At the PBEsol level, CoIn$_4$ intermetallic in #221 shows a density of states N(E) averaged over approximately E$_F$ ± 0.4 eV of 0.483 states/eV per atom, a Hill shear modulus of 20.70 GPa, a Hill Young's modulus E$_H$ of 55.64 GPa, a C$_{11}$ of 145.9 GPa, a C$_{12}$ of 16.34 GPa and a C$_{44}$ of 7.20 GPa.
At the HSE06 level, Fe substituting for Cu in Ba2CuZn in P63/mmc (1 in 8) shows a density of states N(E) averaged over approximately E$_F$ ± 0.4 eV of 0.715 states/eV per atom and a maximum site-projected spin moment of 3.375 μB.
At the PBEsol level, C substituting for P in Sr4PSe2 in P21/m (1 in 4) shows a density of states N(E) averaged over approximately E$_F$ ± 0.4 eV of 0.419 states/eV per atom.
According to MS-B86bl, Ti2Ni-type Hf$_2$Rh has a density of states N(E) averaged over approximately E$_F$ ± 0.4 eV of 0.875 states/eV per atom.
According to PBEsol, Ag$_2$CuAl$_2$ intermetallic in #44 has a density of states N(E) averaged over approximately E$_F$ ± 0.4 eV of 0.305 states/eV per atom.
According to rev-vdW-DF2, the hafnium germanide Hf$_2$Ge in #140 has a density of states N(E) averaged over approximately E$_F$ ± 0.4 eV of 0.446 states/eV per atom.
According to rev-vdW-DF2, Sr3In8Sn3 in C2/m has a density of states N(E) averaged over approximately E$_F$ ± 0.4 eV of 0.403 states/eV per atom.
According to r²SCAN+SOC, Zn on the Al site in Ba$_2$Al intermetallic in #139 (1 out of 9) has a density of states N(E) averaged over approximately E$_F$ ± 0.4 eV of 0.839 states/eV per atom.
According to r²SCAN+rVV10, Ga on the Pt site (next to 8 Fe and 4 Pt) in Fe$_5$Pt$_3$ intermetallic in #65 (1 out of 12) has a density of states N(E) averaged over approximately E$_F$ ± 0.4 eV of 0.608 states/eV per atom, a spin polarization around the Fermi energy of -54.40 %, a total spin moment per cell of 63.99 μB and a maximum site-projected spin moment of 3.180 μB.
According to HISS, SrPd3Si in P4/nmm has a density of states N(E) averaged over approximately E$_F$ ± 0.4 eV of 0.273 states/eV per atom.
At the r2SCAN level, Sn on the Ga site in Sc$_4$Pd$_2$AuGa intermetallic in #166 (1 out of 4) shows a density of states N(E) averaged over approximately E$_F$ ± 0.4 eV of 0.663 states/eV per atom.
According to BEEF-vdW, Mo substituting for Ge in Fe3Ge in Pm-3m (1 in 8) (remark: doubtful) has a density of states N(E) averaged over approximately E$_F$ ± 0.4 eV of 0.872 states/eV per atom, a spin polarization around the Fermi energy of -41.86 %, a total spin moment per cell of 49.35 μB and a maximum site-projected spin moment of 2.232 μB.
At the r2SCAN level, a neutral Pd vacancy (site 5 of 5) in ZrPd$_{14}$In intermetallic in #123 (32-atom supercell) shows a density of states N(E) averaged over approximately E$_F$ ± 0.4 eV of 0.935 states/eV per atom.
According to AM05, Cd on the Zr site in cobalt zirconium silicide Co$_2$ZrSi$_2$ in #139 (1 out of 5) has a density of states N(E) averaged over approximately E$_F$ ± 0.4 eV of 0.571 states/eV per atom.
According to PBEsol, NbW$_6$Mo$_5$ intermetallic in #71 has a density of states N(E) averaged over approximately E$_F$ ± 0.4 eV of 0.493 states/eV per atom.
According to BEEF-vdW, MoCr$_2$ intermetallic in #194 has a density of states N(E) averaged over approximately E$_F$ ± 0.4 eV of 1.360 states/eV per atom.
According to HSEsol, Pt$_3$Cu intermetallic in #65 has a density of states N(E) averaged over approximately E$_F$ ± 0.4 eV of 0.608 states/eV per atom.
According to rSCAN, Ta$_2$WRu intermetallic in #225 (remark: doubtful) has a density of states N(E) averaged over approximately E$_F$ ± 0.4 eV of 0.389 states/eV per atom.
According to PBEsol, anticotunnite Mg$_2$Si has a density of states N(E) averaged over approximately E$_F$ ± 0.4 eV of 0.227 states/eV per atom.
At the TM level, a neutral Cr vacancy in Nb3Cr in Fm-3m (32-atom cell) shows a density of states N(E) averaged over approximately E$_F$ ± 0.4 eV of 1.239 states/eV per atom.
At the HISS level, I on the Se site in Y$_2$TeSe in #194 (1 out of 8) shows a density of states N(E) averaged over approximately E$_F$ ± 0.4 eV of 0.322 states/eV per atom.
At the r²SCAN-L level, VRh$_6$Ga intermetallic in #123 shows a density of states N(E) averaged over approximately E$_F$ ± 0.4 eV of 0.888 states/eV per atom.
According to r2SCAN, a neutral Ni vacancy in CaIrNi intermetallic in #12 (36-atom supercell) has a density of states N(E) averaged over approximately E$_F$ ± 0.4 eV of 0.673 states/eV per atom.
According to SG4, a neutral Ta vacancy in Ta$_4$CuGa intermetallic in #97 (24-atom supercell) has a density of states N(E) averaged over approximately E$_F$ ± 0.4 eV of 0.797 states/eV per atom.